First-principles data

hybrid DFT (HSE06) predicts that the (11$\bar{2}$0) surface of Y$_{3}$Sc$_{2}$ (space group R$\bar{3}$m) (5.1 Å film) (remark: doubtful: it includes the strain energy of another functional's geometry) has a surface formation energy of 1.13 J/m^2. DFT (LDA) predicts that ZrCuAl (space group P31m) has a DOS near E$_{F}$ (about ±0.4 eV) of 0.545 states/eV per atom. DFT (PBEsol) predicts that a neutral Zr vacancy (site 2 of 2) in HfZr3Co4 (space group Pmmm) (32-atom cell) has a DOS near E$_{F}$ (about ±0.4 eV) of 0.927 states/eV per atom. DFT (PBEsol) gives a substitutional Co impurity at the Si site (Co$_{Si}$) (site 3 of 3) in ordered Si$_{0.5}$Ge$_{0.125}$Sn$_{0.375}$ (space group Pmm2) (1 in 16) a DOS near E$_{F}$ (about ±0.4 eV) of 0.195 states/eV per atom. PET-OMat-S (machine-learned potential) gives a substitutional Ga impurity at the Si site (Ga$_{Si}$) in wurtz-stannite Ag$_{2}$CdSiS$_{4}$ (1 in 4) an energy of substitution of 0.48 eV. HISS gives a substitutional Mg impurity at the Au site (Mg$_{Au}$) in fluorite-type AuIn$_{2}$ (1 in 8) a DOS near E$_{F}$ (about ±0.4 eV) of 0.297 states/eV per atom. r2SCAN+SOC predicts that the (100) surface of Hf$_{2}$Mo$_{3}$Si$_{4}$ (space group P2$_{1}$/c) (12.5 Å film) has a DOS near E$_{F}$ (about ±0.2 eV) of 0.555 states/eV per atom. DFT (r2SCAN) predicts that the (110) surface of Ca$_{2}$NiCuSn$_{4}$ (space group Amm2) (7.8 Å film) has an average nearest-neighbour interatomic distance of 2.669 Å, a separation of the film's two opposite outermost atomic planes of 6.272 Å and a minimum interatomic distance of 2.429 Å. DFT (PBEsol) predicts that YGaCO (space group C2/m) (remark: doubtful) has an electron effective mass of 0.53 m_e. rVV10 gives Zr$_{2}$TaGe$_{2}$ (space group P4/mbm) (remark: doubtful: it includes the strain energy of another functional's geometry) an enthalpy of formation of -0.60 eV/atom. DFT (LDA) predicts that a substitutional Si impurity at the B site (Si$_{B}$) (site 5 of 7) in B$_{7}$N$_{5}$P$_{2}$ (space group R3m) (14.3% Si) has a DOS near E$_{F}$ (about ±0.4 eV) of 0.117 states/eV per atom. DFT (PBEsol) predicts that Mn$_{3}$Pd$_{7}$ (space group C2/m) (remark: not the ground state) has a unit cell dimension a of 13.93 Å, a b-axis length of 3.901 Å, a lattice parameter c of 5.426 Å, a theoretical density of 10.53 g/cm³, an average nearest-neighbour interatomic distance of 2.653 Å and a β (conventional cell) of 103.4 degrees. DFT (LDA) gives AgCuSb (space group I4/mmm) a DOS near E$_{F}$ (about ±0.2 eV) of 0.381 states/eV per atom. hybrid DFT (HSE06) predicts that a substitutional Si impurity at the Al site (Si$_{Al}$) in Ag$_{2}$TlAlS$_{4}$ (space group I$\bar{4}$) (1 in 4) (remark: doubtful: a missing or small moment may come from starting with too little spin, or none) has a calculated electronic gap between occupied and empty levels of 0.000 eV. DFT (PBEsol) gives a neutral Al-site vacancy (V$_{Al}$) (site 6 of 7) in GaAl$_{7}$P$_{3}$As$_{5}$ (space group Pm) (32-atom cell) a calculated widest DOS gap near the Fermi level E$_{F}$ of 0.988 eV and a calculated electronic gap between occupied and empty levels of 0.000 eV. optB88-vdW gives the (001) surface of Nb2VC2 (space group C2/m) (11.0 Å film) a DOS near E$_{F}$ (about ±0.2 eV) of 0.677 states/eV per atom. DFT (r2SCAN) gives the (100) surface of BaLaFeO4 (space group I4mm) (5.6 Å film) an E$_{vac}$ − E$_{CBM}$ of 2.94 eV. DFT (PBEsol) gives a slab model of the (101) surface of EuAgSeF (about 11 Å thick, with S for the outermost Se) a magnetization M of 1.74 μB per atom. LDA (VWN) gives the (110) surface of VMo (space group Pm$\bar{3}$m) (10.7 Å film) (remark: doubtful: it includes the strain energy of another functional's geometry) a surface formation energy of 3.12 J/m^2. Stillinger-Weber (force field) predicts that CdHg$_{2}$Zn$_{2}$Te$_{5}$ (space group I$\bar{4}$m2) has a V/N of 31.5 Å^3/atom. DFT (PBEsol) predicts that MnCo$_{2}$In (space group Fm$\bar{3}$m) has a magnetization M of 1.08 μB per atom. r2SCAN+D3(BJ)-ATM predicts that Ag14GaSn (space group Amm2) has a DOS near E$_{F}$ (about ±0.4 eV) of 0.269 states/eV per atom. PBEsol+DMFT predicts that the (010) surface of MnFe$_{3}$Co$_{2}$ (space group Cmmm) (6.0 Å film) has a calculated energy gap of 0.00 eV. hybrid DFT (HSE06) gives CaScCuSe$_{3}$ (space group P2$_{1}$/m) a unit cell dimension a of 7.970 Å, a b-axis length of 3.902 Å, a lattice parameter c of 8.821 Å, a theoretical density of 4.811 g/cm³, an average nearest-neighbour interatomic distance of 2.628 Å and a β (conventional cell) of 104.1 degrees. DFT (PBEsol) gives Cd substituting for Sb in Au5AgSb (space group P4/mmm) (1 in 4) a DOS near E$_{F}$ (about ±0.4 eV) of 0.347 states/eV per atom. v2-sregTM gives the (100) surface of ZrRuPdGa (space group I$\bar{4}$m2) (8.4 Å film) a DOS near E$_{F}$ (about ±0.2 eV) of 0.567 states/eV per atom. vdW-DF3-opt2 gives a neutral interstitial B atom (B$_{i}$) in HfTi$_{2}$AlN (space group Cmcm) (30-atom cell, from the pure elements) (remark: doubtful: it includes the strain energy of another functional's geometry) a defect formation enthalpy ΔH$_{f}$ of 0.65 eV. DFT (r2SCAN) gives Ta$_{2}$MnOs (space group P4/mmm) a unit cell dimension a of 3.099 Å, a lattice parameter c of 6.274 Å, a theoretical density of 16.73 g/cm³, an average nearest-neighbour interatomic distance of 2.670 Å and a mean bond length at the Ta site for 14-fold coordination of 2.874 Å. DFT (PBEsol) predicts that a neutral O interstitial in CaBi2ZrO6 (space group R3) (30-atom cell, from the pure elements) has a defect formation enthalpy ΔH$_{f}$ of 0.56 eV. DFT (LDA) predicts that Au$_{2}$Sn$_{3}$ (space group P6$_{3}$/mmc) (remark: doubtful) has a DOS near E$_{F}$ (about ±0.4 eV) of 0.400 states/eV per atom. HSEsol gives the (11$\bar{2}$0) surface of MgZnGa (space group P$\bar{6}$m2) (13.0 Å film) a DOS near E$_{F}$ (about ±0.2 eV) of 0.322 states/eV per atom. vdW-DF-cx predicts that a substitutional Sc impurity at the Mo site (Sc$_{Mo}$) in TiMoS$_{2}$Te$_{2}$ (space group P$\bar{6}$m2) (1 in 4) has a DOS near E$_{F}$ (about ±0.4 eV) of 0.683 states/eV per atom.